Computed values

We ran r2SCAN+rVV10 on Sr$_5$In$_2$Bi$_6$ [Pbam] and found that its formation energy per atom is -0.86 eV/atom. We ran r2SCAN meta-GGA on D011 nickel trialuminide and found that its volume-specific absorption cross-section σ$_{abs}$/V of a small sphere in H₂O (400–700 nm) is 9.7 μm²/μm³ and its volume-specific absorption cross-section σ$_{abs}$/V of a small sphere in H₂O (700–1350 nm) is 3.3 μm²/μm³.